Na3AsS4 (P-421c), (100) plane strained biaxially by -1.2%
functional: HSE06@PBE
computed smallest direct gap: 2.484 eV

wurtzite BeTe (P63mc), (0001) plane strained biaxially by -1.5%
functional: HSEsol
computed smallest direct gap: 3.642 eV
observed: unstrained BeTe (F-43m): smallest direct gap = 4.1 eV (298 K)